First-principles data

compound, case, functional, min. Ru-Ru bond distance [Å], longest Ru-Ru bond distance [Å], Ru(surface)-C(adsorbate) bond distance [Å], Ru(surface)-O(adsorbate) bond distance [Å]
0.25 ML O(hcp)/Ru(0001)-(2×2), "surface Ru atom (bonded to 9 Ru, and to C and O of the adsorbate; 1.2 Å below the adsorbate-free surface's top heavy atom; one of 3 alike) beside intact adsorbed Co(CO)3(NO), adsorbate coverage of 0.99 per nm²", r2SCAN+rVV10, 2.56, 2.74, 2.16, 2.18